{"formula": "Fm-3m ScSe(100) on I4/mmm In(110)", "xc": "r²SCAN+rVV10", "work of interfacial separation [J/m²]": 0.761, "shortest film–substrate distance [Å]": 3.05, "contact potential [eV]": -0.596}
{"formula": "Cu (111) on a SrGeO3 (10-1) substrate", "xc": "r²SCAN+rVV10", "remark": "this method failed a lab check: work of separation", "work of interfacial separation [J/m²]": 0.717}
{"formula": "Li (100) on a SrSn (010) substrate", "xc": "r²SCAN+rVV10", "work of interfacial separation [J/m²]": 0.662, "shortest film–substrate distance [Å]": 2.81, "contact potential [eV]": 0.919}
{"formula": "Fm-3m LiH(100) on Fd-3m Ge(100)", "xc": "r²SCAN+rVV10", "work of interfacial separation [J/m²]": 0.793, "shortest film–substrate distance [Å]": 1.87, "interfacial dipole [eV]": -2.25}
{"formula": "In (101)–TiN (001) interface", "xc": "r²SCAN+rVV10", "work of separation (WoS) [J/m²]": 1.04, "metal–substrate work of adhesion Wa (not exceeding 2σ_metal) [J/m²]": 1.03, "equilibrium contact angle [degrees]": 0, "interface spacing [Å]": 2.95}
{"formula": "Cu (111) on a ThSe2 (001) substrate", "xc": "r²SCAN+rVV10", "remark": "this method failed a lab check: work of separation", "work of interfacial separation [J/m²]": 1.48}
{"formula": "CuGaTe2 (110) on a CuInSe2 (110) substrate", "xc": "r²SCAN+rVV10", "work of interfacial separation [J/m²]": 1.04, "shortest film–substrate distance [Å]": 2.37, "interfacial dipole [eV]": -0.109}
{"formula": "NaBr (100) on a Pb2OClF (010) substrate", "xc": "r²SCAN+rVV10", "work of interfacial separation [J/m²]": 0.288, "shortest film–substrate distance [Å]": 2.70, "interfacial dipole [eV]": -0.220}